DFT results

Within r2SCAN+rVV10, CuMnRb2S4 in Fddd is found to have an electron mass (along b) of 0.51 m_e, an electron mass (along a) of 2.4 m_e and an electron mass (along c) of 2.9 m_e. Na2Se3 in Pnma was studied in r²SCAN, where its electron mass (along a) equals 0.20 m_e, its electron mass (along c) equals 0.61 m_e and its electron mass (along b) equals 14 m_e. Ba2Se7SrTh in Imm2 was studied in r2SCAN+rVV10, where its electron mass (along a) equals 0.14 m_e and its electron mass (along c) equals 1.3 m_e. Within r²SCAN, BaO8V2Zn2 in R-3 is found to have an electron mass (in the ab plane) of 6.5 m_e and an electron mass (along c) of 11 m_e. Within r2SCAN+rVV10, Ba4ClFN2 in R-3m is found to have an electron mass (in the ab plane) of 0.57 m_e and an electron mass (along c) of 0.67 m_e. Within r2SCAN+rVV10, Bi2InK3 in Ibam is found to have an electron mass (along a) of 0.099 m_e, an electron mass (along c) of 0.10 m_e and an electron mass (along b) of 0.12 m_e. Within r2SCAN+rVV10, C11H16O2S5 in P21 is found to have an electron mass (along b) of 8.8 m_e and an electron mass (along a) of 40 m_e. KCoVSe3 in P21/m was studied in r²SCAN, where its electron mass (along b) equals 7.3 m_e and its electron mass (along c) equals 17 m_e. Within r2SCAN+U, CsFeO8S2 in P-3m1 is found to have an electron mass (in the ab plane) of 2.5 m_e. Within r2SCAN+U+rVV10, Tl3PbMn2Cl9 in P-3m1 is found to have an electron mass (in the ab plane) of 0.87 m_e and an electron mass (along c) of 0.86 m_e. Within r2SCAN+rVV10, C28H24CoN6O8 in P-1 is found to have an electron mass (at 3° from [101]) of 8.7 m_e and an electron mass (at 12° from [10−1]) of 46 m_e. MnAlTeO6 in C2/c was studied in r2SCAN+U, where its electron mass (at 19° from [101]) equals 0.62 m_e, its electron mass (at 13° from [10−1]) equals 2.6 m_e and its electron mass (along b) equals 3.4 m_e. Ba2NO3Pu in Immm was studied in r²SCAN, where its electron mass (along b) equals 6.3 m_e, its electron mass (along a) equals 6.7 m_e and its electron mass (along c) equals 9.3 m_e. BaMnSe2 in P21/c was studied in r2SCAN+rVV10, where its electron mass (along b) equals 3.4 m_e, its electron mass (at 13° from [10−1]) equals 5.7 m_e and its electron mass (at 14° from [101]) equals 11 m_e. AgO8PuSc2 in C2/m was studied in r²SCAN, where its electron mass (along b) equals 0.40 m_e, its electron mass (at 14° from the normal to the ab plane) equals 1.2 m_e and its electron mass (at 14° from a) equals 4.5 m_e. KNpRhS3 in Cmcm was studied in r²SCAN, where its electron mass (along a) equals 1.0 m_e, its electron mass (along c) equals 1.4 m_e and its electron mass (along b) equals 19 m_e. RbBa2TaO5 in Immm was studied in r²SCAN, where its electron mass (along c) equals 0.94 m_e, its electron mass (along b) equals 1.4 m_e and its electron mass (along a) equals 7.1 m_e. Within r²SCAN, Cs2F5RbSr in Immm is found to have an electron mass (along b) of 0.49 m_e, an electron mass (along a) of 0.50 m_e and an electron mass (along c) of 0.60 m_e. Within r2SCAN+rVV10, Ac2NaS6U in R3 is found to have an electron mass (in the ab plane) of 8.5 m_e. O6PtTeZn in P-31c was studied in r²SCAN, where its electron mass (in the ab plane) equals 0.42 m_e and its electron mass (along c) equals 0.39 m_e. C10H6N2O4Se2 in P21/c was studied in r2SCAN+rVV10, where its electron mass (along b) equals 2.1 m_e and its electron mass (along c) equals 12 m_e. C10H2F4O2S in P-1 was studied in r2SCAN+rVV10, where its electron mass (at 7° from [1−1−1]) equals 0.76 m_e, its electron mass (at 27° from the normal to the bc plane) equals 0.95 m_e and its electron mass (at 9° from [1−11]) equals 4.1 m_e. Within r2SCAN+rVV10, As3Ba8Cl4P in R-3m is found to have an electron mass (in the ab plane) of 0.49 m_e and an electron mass (along c) of 0.46 m_e. K2Fe2O(AsO4)2 in Pnma was studied in r2SCAN+U, where its electron mass (along b) equals 0.92 m_e.